Crystal, Space group, System, Functional, Remark, Result
MgCdZn2O4, Amm2, -, PBEsol+D3, -, mh* (harmonic average over directions) 0.514 m0; G_VRH 22.15 GPa; isotropic Young's modulus in the Voigt–Reuss–Hill (VRH) scheme 62.75 GPa; Poisson's ratio from the Hill-averaged bulk and shear moduli 0.416; longitudinal wave velocity of the polycrystalline aggregate 5.435 km s⁻¹
ordered HgBr0.5I0.5, I4mm, -, DFT (LDA), -, mh* (harmonic average over directions) 0.604 m0
Na2BiSbO6, R3, biaxially strained by -0.5% in the (0001) plane, PBE+D3(BJ), doubtful, mh* (harmonic average over directions) 6.094 m0
Mg2GeSiN4, Pc, -, DFT-PBE, -, mh* (harmonic average over directions) 1.579 m0
cubic BAs, -, 3 GPa, DFT-PBEsol, -, mh* (harmonic average over directions) 0.231 m0
Ba3Sn2, P43212, "ε_[001] = -0.5%, uniaxial", mBJ, -, mh* (harmonic average over directions) 0.875 m0
GaAl2N3, C222, biaxially strained by +1% in the (100) plane, DFT-PBEsol, -, mh* (harmonic average over directions) 0.609 m0; energy relative to the unstrained structure 1.682 meV atom⁻¹; average in-plane stress (tensile positive) 2.556 GPa
In4BP5, Cm, biaxially strained by +1% in the (001) plane, DFT-PBE, doubtful: the gap is so narrow that the bands may be inverted, mh* (harmonic average over directions) 0.118 m0
α-cristobalite SiO2, P41212, -1% uniaxial strain along [110], DFT-PBEsol, -, mh* (harmonic average over directions) 1.808 m0; energy relative to the unstrained structure 0.457 meV atom⁻¹; uniaxial tensile stress (negative in compression) -0.512 GPa
Cd3Te3O10, P21, -, DFT-PBE, -, mh* (harmonic average over directions) 2.810 m0
Zn2GaAl3O8, Cm, -3% axial strain along [001] at fixed cross-section, DFT-PBE, doubtful, mh* (harmonic average over directions) 1.515 m0
ZrSi5N8, Pm, -, DFT-PBE, -, mh* (harmonic average over directions) 1.218 m0
Sr3AsSb, Pm-3m, 1 GPa, revTPSS, -, mh* (harmonic average over directions) 0.106 m0
Ga2GeSiO7, Cm, -, WC, doubtful, mh* (harmonic average over directions) 2.411 m0
Y3TlZnP4, P-43m, -0.8% uniaxial strain along [111], DFT-PBE, -, mh* (harmonic average over directions) 0.815 m0; energy relative to the unstrained structure 0.136 meV atom⁻¹; uniaxial tensile stress (negative in compression) -0.143 GPa
Pb3HfTi2O9, Cmmm, 2 GPa, DFT (LDA), -, mh* (harmonic average over directions) 0.428 m0